First-principles data

Li2MgIn [Fm-3m] by HSE03 -> average DOS within approximately ±0.4 eV of the Fermi level 0.268 states/eV per atom
CoAl4 [I4/mmm], neutral point defect Al_Co, 25 atoms per supercell by HSE -> average DOS within approximately ±0.4 eV of the Fermi level 0.289 states/eV per atom
Sc8CN3 [R-3m], Ta substituting for Sc (next to 3 N), 1 in 16 by r²SCAN -> average DOS within approximately ±0.4 eV of the Fermi level 0.583 states/eV per atom
AlB2-type NbB2 [P6/mmm] by GGA-PBEsol -> average DOS within approximately ±0.4 eV of the Fermi level 0.336 states/eV per atom
NiAs-type titanium monoselenide [P63/mmc], point defect Y_Ti, site fraction 1/18 by GAM -> average DOS within approximately ±0.4 eV of the Fermi level 0.586 states/eV per atom
Ti3Se4 [P63/m] by rev-vdW-DF2 -> average DOS within approximately ±0.4 eV of the Fermi level 0.622 states/eV per atom
Ti2MoAl5 [P4/mmm], neutral Ti-on-Al antisite (next to 8 Al and 4 Mo), 32-atom cell by rev-vdW-DF2 -> average DOS within approximately ±0.4 eV of the Fermi level 0.700 states/eV per atom
Mg3ZrIr4 [P4/mmm] by GGA-PBEsol -> average DOS within approximately ±0.4 eV of the Fermi level 0.416 states/eV per atom
A15 Nb3Ir by rev-vdW-DF2 -> average DOS within approximately ±0.4 eV of the Fermi level 0.760 states/eV per atom
AuAg3 [C2/m], neutral Ag vacancy (next to 9 Ag and 3 Au), 36-atom cell by vdW-DF-C09 -> average DOS within approximately ±0.4 eV of the Fermi level 0.269 states/eV per atom
TiIrSi [Pnma] by OFR2 -> average DOS within approximately ±0.4 eV of the Fermi level 0.636 states/eV per atom
TaMoRu3Pt3 [P-6m2] by r2SCAN+rVV10 -> average DOS within approximately ±0.4 eV of the Fermi level 0.582 states/eV per atom
Hg2PoTe [P4/mmm] by GGA-PBEsol -> average DOS within approximately ±0.4 eV of the Fermi level 0.540 states/eV per atom
TiMo2S6 [Cm], V substituting for Mo (site 2 of 2), 1 in 6 by r2SCAN+D3(BJ) -> average DOS within approximately ±0.4 eV of the Fermi level 0.347 states/eV per atom, spin polarisation in the vicinity of the Fermi level 5.75 %, total spin moment per cell 1.11 μB, max. atomic spin moment ms 0.791 μB
TiPt8 [I4/mmm], Lu substituting for Pt (next to 10 Pt and 2 Ti), 1 in 24 by r²SCAN -> average DOS within approximately ±0.4 eV of the Fermi level 0.691 states/eV per atom
RuCu2Al6 [P-3m1], point defect Ag_Cu, site fraction 1/8 by GGA-PBEsol -> average DOS within approximately ±0.4 eV of the Fermi level 0.386 states/eV per atom